Simulation summary

According to PET-MAD-S 1.6 (machine-learned potential), a (110)-oriented GeSiC surface in I4<sub>1</sub>md (5.9 Å film) has a surface formation energy of 1.93 J/m².
At the PET-OMat-S (machine-learned potential) level, a (100)-oriented Bi<sub>2</sub>Ti<sub>2</sub>Sr<sub>2</sub>OF<sub>2</sub> surface in I4/mmm (8.1 Å film) shows a surface formation energy of 0.69 J/m².
According to HSE, a (100)-oriented Ga<sub>3</sub>CuIr<sub>4</sub> surface in I4/mmm (10.6 Å film) (remark: doubtful: it includes the strain energy of another functional's geometry) has a surface formation energy of 2.00 J/m².
At the optPBE-vdW level, a (010)-oriented Bi<sub>2</sub>BaO<sub>6</sub> surface in Fddd (4.0 Å film) (remark: doubtful: it includes the strain energy of another functional's geometry) shows a surface formation energy of 0.75 J/m².
At the r²SCAN level, a (11-20)-oriented TaTi<sub>3</sub>C<sub>2</sub>N<sub>2</sub> surface in R-3m (4.6 Å film) shows a surface formation energy of 3.48 J/m².
According to optB86b-vdW, a (100)-oriented ZrMnS<sub>3</sub> surface in P2<sub>1</sub>/m (13.9 Å film) (remark: doubtful: it includes the strain energy of another functional's geometry) has a surface formation energy of 0.99 J/m².
According to GGA-PBEsol, a (11-20)-oriented ZnO surface in R3m (4.8 Å film) has a surface formation energy of 1.08 J/m².
At the TM level, a (11-20)-oriented AuCsF<sub>6</sub> surface in R-3m (12.1 Å film) (remark: doubtful: it includes the strain energy of another functional's geometry) shows a surface formation energy of 0.11 J/m².
According to HSE, the (100) surface of CaRuB in P4/nmm (9.9 Å film) (remark: doubtful: it includes the strain energy of another functional's geometry) has a surface formation energy of 1.39 J/m².
According to LDA, a (110)-oriented GaInTi<sub>4</sub> surface in C2/m (11.4 Å film) (remark: doubtful: it includes the strain energy of another functional's geometry) has a surface formation energy of 2.18 J/m².
At the PET-OMAD-S (machine-learned potential) level, the (001) surface of ScIrGa2 in P21/m (14.4 Å film) shows a surface formation energy of 1.15 J/m².
According to r²SCAN, the (010) surface of Ga2AlNAs2 in Cm (5.6 Å film) has a surface formation energy of 0.78 J/m².
At the GGA-PBEsol level, a (100)-oriented SrBa<sub>2</sub>B<sub>2</sub>O<sub>6</sub> surface in C2/m (8.5 Å film) shows a surface formation energy of 0.80 J/m².
According to GGA-PBEsol, a (100)-oriented Cu<sub>5</sub>Co<sub>2</sub> surface in C2/m (8.2 Å film) has a surface formation energy of 2.14 J/m².
At the r2SCAN+D3(BJ)-ATM level, the (100) surface of Mg4In5Ga in P-1 (10.2 Å film) shows a surface formation energy of 0.71 J/m².
At the HSE level, the (110) surface of LaYRhCu in F-43m (9.9 Å film) (remark: doubtful: it includes the strain energy of another functional's geometry) shows a surface formation energy of 0.83 J/m².
According to WC, a (100)-oriented Cd<sub>3</sub>BeTe<sub>4</sub> surface in I-42m (15.7 Å film) (remark: doubtful: it includes the strain energy of another functional's geometry) has a surface formation energy of 0.81 J/m².
At the GGA-PBEsol level, a (100)-oriented MnLi<sub>2</sub>TeO<sub>6</sub> surface in C2 (9.5 Å film) shows a surface formation energy of 1.18 J/m².
At the CHGNet 0.3.0 (machine-learned potential) level, a (001)-oriented PtNi surface in I4<sub>1</sub>/amd (5.7 Å film) shows a surface formation energy of 1.48 J/m².
According to r²SCAN, the (110) surface of Fr3IrF6 in Fm-3m (13.6 Å film) (remark: doubtful: the cells may differ in a second way, such as a distortion that only some of them made, so their differences needn't come from the stated change) has a surface formation energy of 0.20 J/m².
At the SevenNet-l3i5 (machine-learned potential) level, a (11-20)-oriented SnLiRbF<sub>6</sub> surface in P312 (8.1 Å film) shows a surface formation energy of 0.65 J/m².
At the PET-OMat-S (machine-learned potential) level, a (001)-oriented Mn<sub>6</sub>MoTi<sub>5</sub> surface in Immm (6.2 Å film) shows a surface formation energy of 2.30 J/m².
At the PET-MAD-S 1.6 (machine-learned potential) level, the (11-20) surface of Ca2AgAuAs2 in P-6m2 (4.4 Å film) shows a surface formation energy of 0.85 J/m².
At the HSE level, a (110)-oriented CaSrSi surface in F-43m (5.2 Å film) shows a surface formation energy of 0.59 J/m².
According to r²SCAN, a (11-20)-oriented AlWN<sub>2</sub> surface in P3m1 (7.5 Å film) has a surface formation energy of 1.76 J/m².
At the r²SCAN level, a (001)-oriented α-Cu<sub>2</sub>BaS<sub>2</sub> surface (15.3 Å film) shows a surface formation energy of 0.68 J/m².
According to GGA-PBEsol, a (100)-oriented TiWO<sub>4</sub> surface in P2<sub>1</sub>2<sub>1</sub>2 (9.3 Å film) has a surface formation energy of 1.27 J/m².
At the GGA-PBEsol level, a (100)-oriented WTiSi<sub>4</sub> surface in C2/m (13.6 Å film) shows a surface formation energy of 1.39 J/m².
At the GGA-PBEsol level, a (010)-oriented GaNiAg<sub>2</sub>F<sub>8</sub> surface in Cmmm (7.4 Å film) (remark: doubtful) shows a surface formation energy of 0.13 J/m².
According to MS0, the (100) surface of ZrCo2As2 in P4/nmm (7.9 Å film) (remark: doubtful: it includes the strain energy of another functional's geometry) has a surface formation energy of 1.18 J/m².
According to TM, a (100)-oriented ZnMg<sub>2</sub>S<sub>2</sub>Se surface in Cmc2<sub>1</sub> (6.0 Å film) (remark: doubtful: it includes the strain energy of another functional's geometry) has a surface formation energy of 0.68 J/m².
At the HSE level, a (10-10)-oriented CuMgP surface in P6<sub>3</sub>mc (10.2 Å film) (remark: doubtful: it includes the strain energy of another functional's geometry) shows a surface formation energy of 0.95 J/m².